Simulation summary

GGA-PBEsol predicts that Nb3Co2Rh (Cm) has an electronic DOS in a window of about ±0.4 eV centered on the Fermi energy of 1.073 states/eV per atom and an E_mix (ref. NbRh and NbCo, both P2/m) of 20.13 meV/atom.